## L21 Ni<sub>2</sub>TiSn, (110) surface plane, outermost layer Ni<sub>2</sub>TiSn, subsurface Ni<sub>2</sub>TiSn
r2SCAN results
E<sub>vac</sub> − E<sub>F</sub>: 4.43 eV

## TlCu<sub>6</sub>S<sub>4</sub> (I4/mmm), (102) surface plane, outermost layer TlCu<sub>2</sub>, subsurface S
r2SCAN results
E<sub>vac</sub> − E<sub>F</sub>: 4.53 eV